Pt (R-3m)
functional: PET-OMat-S (machine-learned potential)
remark: without LO-TO splitting
maximum zone-center phonon frequency (no LO-TO splitting): 160 1/cm

Ba4SiGeTe8 (Pm)
functional: HSE06
mean nearest-neighbour (NN) distance of silicon for a coordination number of 4: 2.503 Å
mean nearest-neighbour (NN) distance of germanium for a coordination number of 4: 2.571 Å

Sc2CrAuC (P4/mmm), external pressure of 4 GPa
functional: mBEEF
remark: doubtful: differences from other cells or methods may come from unequal k-meshes, smearings or other settings
largest local magnetic moment (spin contribution): 2.779 μB

W2Ti2S7Se (P3m1), -1.5% (0001) biaxial strain
functional: r²SCAN+D3(BJ)
remark: without LO-TO splitting
maximum zone-center phonon frequency (no LO-TO splitting): 440 1/cm